Crystal & Symmetry & Theory & Result \\
\hline
triclinic NdMoO4Br & P-1 & DFT-r2SCAN & electron effective mass me* at 19° from the (001) normal 1.1 mₑ; effective mass of electrons (10° from the normal to the a–c plane) 1.6 mₑ; effective mass mn* for electrons 11° away from the a axis 1.8 mₑ \\
C14H9IN2 & P-1 & r2SCAN+rVV10 & a-axis electron effective mass 2.4 mₑ; effective mass of electrons (18° from the normal to the a–c plane) 14 mₑ; effective mass mn* for electrons 18° away from the c axis 30 mₑ \\
rhombohedral Li3CmSe3 & R-3 & DFT-r2SCAN & electron eff. mass (ab plane) 15 mₑ \\
rhombohedral NaLi2SbCl6 & R3 & DFT-r2SCAN & electron eff. mass (ab plane) 1.3 mₑ; me* along c 2.1 mₑ \\
monoclinic C6H5BrN2O & P2_1/c & r2SCAN+rVV10 & effective mass of electrons along the ab-plane normal 3.8 mₑ; a-axis electron effective mass 6.8 mₑ; electron effective mass along the b axis 18 mₑ \\
rhombohedral RbCuCl2 & R-3m & r2SCAN+rVV10 & electron eff. mass (ab plane) 0.80 mₑ; me* along c 0.49 mₑ \\
monoclinic Sr6Co5O15 & C2 & r2SCAN+U & effective mass mn* for electrons 2° away from the a axis 16 mₑ \\
Tl2MnHf2S6 & C2/m & DFT-r2SCAN & a-axis electron effective mass 0.46 mₑ; effective mass of electrons along the ab-plane normal 2.0 mₑ; electron effective mass along the b axis 2.1 mₑ \\
monoclinic YbHf(PO4)2 & C2/m & DFT-r2SCAN & effective mass mn* for electrons 3° away from the c axis 0.79 mₑ; electron effective mass along the b axis 1.0 mₑ; conduction-band effective mass 3° off the bc-plane normal 2.5 mₑ \\
α-BaZr(PO4)2 & C2/m & DFT-r2SCAN & electron effective mass along the b axis 0.93 mₑ; effective mass of electrons along the ab-plane normal 5.9 mₑ; a-axis electron effective mass 35 mₑ \\
monoclinic LiFe4CrO8 & C2/m & r2SCAN+U & electron effective mass along the b axis 1.1 mₑ; effective mass mn* for electrons 3° away from the c axis 3.4 mₑ; conduction-band effective mass 3° off the bc-plane normal 17 mₑ \\
wurtzite-derived BeSiN2 & - & DFT-r2SCAN & me* along c 0.36 mₑ; a-axis electron effective mass 0.58 mₑ; electron effective mass along the b axis 0.60 mₑ \\
monoclinic KCrO3(IO3) & P2_1/c & r2SCAN+rVV10 & effective mass mn* for electrons 7° away from the c axis 3.8 mₑ; electron effective mass along the b axis 8.3 mₑ; conduction-band effective mass 7° off the bc-plane normal 16 mₑ \\
monoclinic Rb2CePmS4 & P2/m & r2SCAN+rVV10 & electron effective mass along the b axis 0.73 mₑ; effective mass mn* for electrons 14° away from the a axis 0.76 mₑ; electron effective mass me* at 14° from the (001) normal 0.80 mₑ \\
FeO(SO4) & C2/c & r2SCAN+U & effective mass mn* for electrons 2° away from the c axis 1.3 mₑ; electron effective mass along the b axis 21 mₑ; conduction-band effective mass 2° off the bc-plane normal 39 mₑ \\
tetragonal DyErCu2O2Se2 & P4mm & DFT-r2SCAN & electron eff. mass (ab plane) 0.23 mₑ; me* along c 0.39 mₑ \\
C8H6ClNO2 & P212121 & r2SCAN+rVV10 & a-axis electron effective mass 3.0 mₑ; electron effective mass along the b axis 24 mₑ; me* along c 46 mₑ \\
rhombohedral LiTl2Pu3O12 & R-3m & DFT-r2SCAN & electron eff. mass (ab plane) 1.9 mₑ \\
La4Cu3MoO12 & P21/m & DFT-r2SCAN & me* along c 2.8 mₑ; a-axis electron effective mass 5.2 mₑ \\
orthorhombic Gd2TeSe2 & Immm & r2SCAN+rVV10 & a-axis electron effective mass 0.29 mₑ; me* along c 0.82 mₑ; electron effective mass along the b axis 1.9 mₑ \\
Y3MgAlS7 & P63 & DFT-r2SCAN & electron eff. mass (ab plane) 2.8 mₑ; me* along c 0.93 mₑ \\
monoclinic Cs3AlAs2 & P2_1/c & r2SCAN+rVV10 & electron effective mass along the b axis 0.28 mₑ; electron effective mass me* at 5° from the (001) normal 0.30 mₑ; effective mass mn* for electrons 5° away from the a axis 0.41 mₑ \\
BaInAs & P3m1 & r2SCAN+rVV10 & electron eff. mass (ab plane) 0.42 mₑ; me* along c 0.77 mₑ \\
rhombohedral Li2CaHgCl6 & R3 & DFT-r2SCAN & electron eff. mass (ab plane) 1.1 mₑ; me* along c 1.0 mₑ \\
trigonal Zr(HPO3)2 & P-3 & r2SCAN+rVV10 & electron eff. mass (ab plane) 0.96 mₑ; me* along c 4.0 mₑ \\
K2TcF6 & P-3m1 & DFT-r2SCAN & electron eff. mass (ab plane) 20 mₑ \\
orthorhombic RbNaTiS3 & Cmcm & r2SCAN+rVV10 & me* along c 0.45 mₑ; a-axis electron effective mass 0.96 mₑ; electron effective mass along the b axis 10 mₑ \\
C10H14N2O8P2Zn2 & P21/c & r2SCAN+rVV10 & electron effective mass along the b axis 4.1 mₑ; me* along c 13 mₑ \\
tetragonal Ca8AuAs5 & I-4 & r2SCAN+rVV10 & electron eff. mass (ab plane) 1.7 mₑ; me* along c 2.8 mₑ \\
monoclinic LiTiBr4 & P2/m & r2SCAN+U+rVV10 & effective mass mn* for electrons 3° away from the a axis 5.3 mₑ; electron effective mass me* at 3° from the (001) normal 23 mₑ; electron effective mass along the b axis 32 mₑ \\
orthorhombic TeF4 & P2_12_12_1 & r2SCAN+rVV10 & me* along c 0.77 mₑ; electron effective mass along the b axis 2.9 mₑ; a-axis electron effective mass 5.3 mₑ \\
monoclinic UB4O8 & C2/c & r2SCAN+U & me* along c 3.1 mₑ \\